Computed values

We ran rMGGAC on the Cl_{C} defect in silver tetracyanoborate (P-43m) (1 in 12) and found that its net μ_spin per cell is 1 Bohr magnetons and its maximum spin magnetic moment on a single atom is 0.644 Bohr magnetons.
We ran r2SCAN+rVV10 on the La_{Zr} defect in zirconium tungstate (Pmn2_1) (1 in 4) and found that its net μ_spin per cell is 1 Bohr magnetons and its maximum spin magnetic moment on a single atom is 0.247 Bohr magnetons.
We ran N12 on a neutral Sc vacancy in Y4Sc2O9 (C2/m) (30-atom cell) and found that its net μ_spin per cell is 1 Bohr magnetons and its maximum spin magnetic moment on a single atom is 0.451 Bohr magnetons.
We ran mBEEF on the neutral Li_{i} defect in RbAgPtF6 (P312) (27-atom cell) (remark: doubtful) and found that its net μ_spin per cell is 0.482 Bohr magnetons and its maximum spin magnetic moment on a single atom is 0.098 Bohr magnetons.
When the Ru_{Cu} defect in tetragonal copper cadmium germanium selenide (10% Ru) is calculated with r2SCAN, the net μ_spin per cell is 3 Bohr magnetons and the maximum spin magnetic moment on a single atom is 1.939 Bohr magnetons.
When Au substituting for Ni (site 3 of 3) in PtNi3O6 (R3) (1 in 12) is calculated with r2SCAN, the net μ_spin per cell is 1 Bohr magnetons and the maximum spin magnetic moment on a single atom is 1.656 Bohr magnetons.
When the neutral In_{As} defect (site 7 of 7) in In2Al5As7 (Cm) (42-atom cell) is calculated with r2SCAN, the net μ_spin per cell is 2 Bohr magnetons and the maximum spin magnetic moment on a single atom is 0.243 Bohr magnetons.
We ran LDA on the neutral V_{O} defect in MgNiO3 (R-3) (40-atom cell) and found that its net μ_spin per cell is 2 Bohr magnetons and its maximum spin magnetic moment on a single atom is 0.644 Bohr magnetons.
We ran r2SCAN+rVV10 on vanadium substituting for Si in Cu2SiS3 (Cmc2_1) (1 in 6) and found that its net μ_spin per cell is 1 Bohr magnetons and its maximum spin magnetic moment on a single atom is 1.173 Bohr magnetons.
When N substituting for O (site 12 of 13) in Ta3V3O13 (Cm) (1 in 26) is calculated with PBEsol (remark: doubtful: it relaxed to a cell whose proportions differ from the given one's by over 8%), the net μ_spin per cell is 7 Bohr magnetons and the maximum spin magnetic moment on a single atom is 1.050 Bohr magnetons.
When the In_{Ag} defect in Mo6CoAg (Pm-3) (1 in 4) is calculated with PBEsol (remark: doubtful), the net μ_spin per cell is 4.436 Bohr magnetons.
When a neutral Hg-on-P antisite in Cs4HgP2 (R-3m) (28-atom cell) is calculated with PBEsol, the net μ_spin per cell is 1 Bohr magnetons and the maximum spin magnetic moment on a single atom is 0.072 Bohr magnetons.
When the neutral Y_{i} defect in melilite-type Be2Y2SiO7 (48-atom cell) is calculated with rVV10, the net μ_spin per cell is 1 Bohr magnetons and the maximum spin magnetic moment on a single atom is 0.408 Bohr magnetons.
We ran TASK on the In_{Sn} defect (site 2 of 2) in Sn3GeO8 (C222) (1 in 9) and found that its net μ_spin per cell is 1 Bohr magnetons and its maximum spin magnetic moment on a single atom is 0.118 Bohr magnetons.
When the neutral V_{As} defect in GaAl3As4 (I-42m) (32-atom cell) is calculated with WC (remark: doubtful: the moment doesn't fit the electron count, so bands are partly filled on this k-mesh), the net μ_spin per cell is 0.696 Bohr magnetons and the maximum spin magnetic moment on a single atom is 0.134 Bohr magnetons.
We ran mTASK on the neutral V_{Zr} defect in hafnium zirconate (I4_1md) (48-atom cell) and found that its net μ_spin per cell is 4.007 Bohr magnetons and its maximum spin magnetic moment on a single atom is 0.760 Bohr magnetons.
When the Se_{B} defect in low-pressure magnesium boronitride (1 in 8) is calculated with PBEsol, the net μ_spin per cell is 1 Bohr magnetons and the maximum spin magnetic moment on a single atom is 0.171 Bohr magnetons.
When the N_{O} defect (site 1 of 7) in Y3TaO7 (P-1) (1 in 28) is calculated with r2SCAN, the net μ_spin per cell is 1 Bohr magnetons and the maximum spin magnetic moment on a single atom is 0.692 Bohr magnetons.
When the Pt_{Ca} defect in cubic pyrochlore calcium pyrotantalate (1 in 8) is calculated with r2SCAN, the net μ_spin per cell is 1.999 Bohr magnetons and the maximum spin magnetic moment on a single atom is 1.356 Bohr magnetons.
We ran r2SCAN+D3(BJ)-ATM on the neutral V_{Al} defect (site 3 of 4) in InGa2Al4N7 (R3m) (42-atom cell) (remark: doubtful: the moment doesn't fit the electron count, so bands are partly filled on this k-mesh) and found that its net μ_spin per cell is 2.75 Bohr magnetons and its maximum spin magnetic moment on a single atom is 0.582 Bohr magnetons.
We ran PBEsol on the neutral Sr_{Te} defect in strontium tellurate (C2/c) (24-atom cell) and found that its net μ_spin per cell is 4 Bohr magnetons.
When the Fe_{Nb} defect in A15 Nb3In (1 in 24) is calculated with PBEsol (remark: doubtful), the net μ_spin per cell is 1.746 Bohr magnetons.
When the C_{N} defect in AcZn2PN4 (I-42m) (1 in 16) is calculated with r2SCAN, the net μ_spin per cell is 1 Bohr magnetons and the maximum spin magnetic moment on a single atom is 0.410 Bohr magnetons.
When Mo substituting for P in CuPN2 (I-42d) (6.25% Mo) is calculated with r2SCAN, the net μ_spin per cell is 1 Bohr magnetons.
We ran PBEsol on the C_{B} defect in Li2B2S5 (Cmcm) (1 in 8) and found that its net μ_spin per cell is 1 Bohr magnetons and its maximum spin magnetic moment on a single atom is 0.306 Bohr magnetons.
We ran r2SCAN on Sb substituting for Se (site 4 of 8) in Cd4HgZn3Se8 (P3m1) (1 in 24) (remark: doubtful: the moment doesn't fit the electron count, so bands are partly filled on this k-mesh) and found that its net μ_spin per cell is 0.556 Bohr magnetons and its maximum spin magnetic moment on a single atom is 0.140 Bohr magnetons.
When the Zn_{Ga} defect in H3GaNF3 (C2) (1 in 6) is calculated with r2SCAN, the net μ_spin per cell is 1 Bohr magnetons and the maximum spin magnetic moment on a single atom is 0.206 Bohr magnetons.
When the neutral V_{F} defect (site 3 of 3) in TiGaF5 (C2/c) (28-atom cell) is calculated with PBEsol, the net μ_spin per cell is 1 Bohr magnetons and the maximum spin magnetic moment on a single atom is 0.253 Bohr magnetons.
When the Ir_{Cd} defect in hexagonal cadmium(II) telluride (1 in 18) is calculated with r2SCAN, the net μ_spin per cell is 3 Bohr magnetons and the maximum spin magnetic moment on a single atom is 1.507 Bohr magnetons.
When the Ga_{Si} defect (site 2 of 2) in α-strontium metasilicate (1 in 6) is calculated with TM, the net μ_spin per cell is 1 Bohr magnetons and the maximum spin magnetic moment on a single atom is 0.217 Bohr magnetons.
We ran r2SCAN on the neutral Na_{Sb} defect in NaBa3SbO6 (R-3c) (44-atom cell) and found that its net μ_spin per cell is 4 Bohr magnetons and its maximum spin magnetic moment on a single atom is 0.610 Bohr magnetons.
We ran r2SCAN on Bi substituting for Te (next to 6 Li and 3 Na) in NaLiTe (P-62m) (1 in 9) and found that its net μ_spin per cell is 1 Bohr magnetons and its maximum spin magnetic moment on a single atom is 0.355 Bohr magnetons.